When Al(Me-amd)I2 adsorbed on Al/Cu-terminated θ-CuAl2(101) (Me-amd: N,N'-dimethylacetamidinate) is calculated with detailed balance with unit sticking on rev-vdW-DF2 (remark: this method missed its lab check on binding energies), the log₁₀ of the desorption rate coefficient in s⁻¹ at 200 °C is 2.0, the log₁₀ of the desorption rate coefficient in s⁻¹ at 300 °C is 5.0 and the log₁₀ of the desorption rate coefficient in s⁻¹ at 400 °C is 7.2.
We ran detailed balance with unit sticking on optB88-vdW//rev-vdW-DF2 on dmbd adsorbed on Al/Ru-terminated RuAl(110) (dmbd: 2,3-dimethylbutadiene) (remark: the same calculation in rev-vdW-DF2 missed its lab check on binding energies) and found that its log₁₀ of the desorption rate coefficient in s⁻¹ at 200 °C is -4.3, its log₁₀ of the desorption rate coefficient in s⁻¹ at 300 °C is -0.3 and its log₁₀ of the desorption rate coefficient in s⁻¹ at 400 °C is 2.4.
We ran detailed balance with unit sticking on RPBE//rev-vdW-DF2 on ZrBr3 adsorbed on Al-terminated D023-ZrAl3(110) (remark: the same calculation in rev-vdW-DF2 missed its lab check on binding energies) and found that its log₁₀ of the desorption rate coefficient in s⁻¹ at 200 °C is -1.7, its log₁₀ of the desorption rate coefficient in s⁻¹ at 300 °C is 1.6 and its log₁₀ of the desorption rate coefficient in s⁻¹ at 400 °C is 3.9.
We ran detailed balance with unit sticking on optB88-vdW//rev-vdW-DF2 on Al(CH3CH(CH2)CH3)2Cp adsorbed on Al/Cu-terminated η2-CuAl(001) (axes b < c < a) (remark: the same calculation in rev-vdW-DF2 missed its lab check on binding energies; an adsorbate's ring lies on the surface, and has nearly left its metal) and found that its log₁₀ of the desorption rate coefficient in s⁻¹ at 200 °C is -0.2, its log₁₀ of the desorption rate coefficient in s⁻¹ at 300 °C is 3.5 and its log₁₀ of the desorption rate coefficient in s⁻¹ at 400 °C is 6.0.
We ran detailed balance with unit sticking on optB88-vdW//rev-vdW-DF2 on atomic fluorine adsorbed on CoSi₂(110) exposing both Co and Si atoms (remark: the same calculation in rev-vdW-DF2 missed its lab check on binding energies) and found that its log₁₀ of the desorption rate coefficient in s⁻¹ at 200 °C is -39.0, its log₁₀ of the desorption rate coefficient in s⁻¹ at 300 °C is -29.7 and its log₁₀ of the desorption rate coefficient in s⁻¹ at 400 °C is -23.1.
When Al(acac)(CH₃)₂ adsorbed on Ni₂Al₃(101̄1) with Al termination (acac: acetylacetonate) is calculated with detailed balance with unit sticking on r2SCAN+rVV10//rev-vdW-DF2 (remark: the same calculation in rev-vdW-DF2 missed its lab check on binding energies), the log₁₀ of the desorption rate coefficient in s⁻¹ at 200 °C is -10.7, the log₁₀ of the desorption rate coefficient in s⁻¹ at 300 °C is -5.3 and the log₁₀ of the desorption rate coefficient in s⁻¹ at 400 °C is -1.5.
When Ni(PF₃)₄ on Al/Ni-terminated NiAl(110) is calculated with detailed balance with unit sticking on optB88-vdW//rev-vdW-DF2 (remark: the same calculation in rev-vdW-DF2 missed its lab check on binding energies), the log₁₀ of the desorption rate coefficient in s⁻¹ at 200 °C is 10.9, the log₁₀ of the desorption rate coefficient in s⁻¹ at 300 °C is 11.9 and the log₁₀ of the desorption rate coefficient in s⁻¹ at 400 °C is 12.6.